{"formula": "(101) W₃RuIr₂ surface", "sg": "P4/mmm, No. 123", "case": "10.7 Å thick", "xc": "DFT-LDA", "work function φ [eV]": 4.54}
{"formula": "(100) CaFeSn₃ surface", "sg": "I4mm, No. 107", "case": "7.1 Å thick", "xc": "HSE06 hybrid DFT", "remark": "doubtful: the cells may differ in a second way, such as a distortion that only some of them made, so their differences needn't come from the stated change", "work function φ [eV]": 3.90}
{"formula": "W5Ag2", "sg": "C2/m", "case": "(110) surface, 8.7 Å film", "xc": "r2SCAN+SOC", "work function φ [eV]": 4.58}
{"formula": "(101̄0) YGa₃Al₂ surface", "sg": "P3̄m1, No. 164", "case": "7.8 Å thick", "xc": "HSE12", "work function φ [eV]": 4.32}
{"formula": "(110) CaScSe₂ surface", "sg": "P4/mmm, No. 123", "case": "14.0 Å thick", "xc": "r2SCAN meta-GGA", "work function φ [eV]": 2.46}
{"formula": "V3WAl2C2", "sg": "P3m1", "case": "(11-20) surface, 7.3 Å film", "xc": "r2SCAN+SOC", "work function φ [eV]": 3.94}
{"formula": "(100) FePd₆Zn₅ surface", "sg": "C2/m, No. 12", "case": "13.0 Å thick", "xc": "r2SCAN+rVV10", "work function φ [eV]": 4.81}
{"formula": "(001) HfTiBi surface", "sg": "Pnma, No. 62", "case": "9.1 Å thick", "xc": "r2SCAN meta-GGA", "work function φ [eV]": 3.99}
{"formula": "(100) SrPtAuAl₅ surface", "sg": "Imm2, No. 44", "case": "8.2 Å thick", "xc": "r2SCAN meta-GGA", "work function φ [eV]": 4.15}
{"formula": "(100) Pd₇SnGe₂ surface", "sg": "I4/mmm, No. 139", "case": "8.0 Å thick", "xc": "HISS", "work function φ [eV]": 4.58}
{"formula": "(110) VRh₃Ga₂ surface", "sg": "P4/mmm, No. 123", "case": "6.0 Å thick", "xc": "GGA-PBEsol", "work function φ [eV]": 4.69}
{"formula": "Zr2NiP2", "sg": "P63/mmc", "case": "(10-10) surface, 6.5 Å film", "xc": "HSE06 hybrid DFT", "work function φ [eV]": 3.90}
{"formula": "(100) YFeCrSi₂ surface", "sg": "I4̄m2, No. 119", "case": "7.7 Å thick", "xc": "GGA-PBEsol", "work function φ [eV]": 4.21}
{"formula": "(101̄0) Sc₆PtSe₂ surface", "sg": "P6̄2m, No. 189", "case": "6.5 Å thick", "xc": "r2SCAN meta-GGA", "work function φ [eV]": 3.22}
{"formula": "(100) CaSc₂Pd₂ surface", "sg": "P4/mbm, No. 127", "case": "11.7 Å thick", "xc": "r2SCAN+SOC", "work function φ [eV]": 3.61}
{"formula": "Hf2AgCu", "sg": "P4mm", "case": "(110) surface, 11.7 Å film", "xc": "GGA-PBEsol", "work function φ [eV]": 4.31}
{"formula": "(001) SrMgGe₃ surface", "sg": "Cmcm, No. 63", "case": "8.1 Å thick", "xc": "HSE06 hybrid DFT", "work function φ [eV]": 3.99}
{"formula": "(101̄0) ScTiNi surface", "sg": "P6̄2m, No. 189", "case": "3.6 Å thick", "xc": "GGA-PBEsol", "work function φ [eV]": 2.99}
{"formula": "(010) Ta₂Co₃Cu₃ surface", "sg": "Cm, No. 8", "case": "3.6 Å thick", "xc": "HISS", "remark": "doubtful", "work function φ [eV]": 4.08}
{"formula": "(110) NbNi surface", "sg": "P4/mmm, No. 123", "case": "13.4 Å thick", "xc": "BEEF-vdW", "work function φ [eV]": 4.29}
{"formula": "BaAg2BiAs", "sg": "P4/nmm", "case": "(100) surface, 4.7 Å film", "xc": "r2SCAN meta-GGA", "work function φ [eV]": 3.38}
{"formula": "Mg2Y6C", "sg": "C2/m", "case": "(110) surface, 11.4 Å film", "xc": "GGA-PBEsol", "work function φ [eV]": 3.68}
{"formula": "Ni3InBi", "sg": "P-6m2", "case": "(11-20) surface, 6.4 Å film", "xc": "r2SCAN meta-GGA", "work function φ [eV]": 4.42}
{"formula": "(101) Co₃PdNi₂ surface", "sg": "P4/mmm, No. 123", "case": "4.9 Å thick", "xc": "HISS", "remark": "doubtful", "work function φ [eV]": 4.35}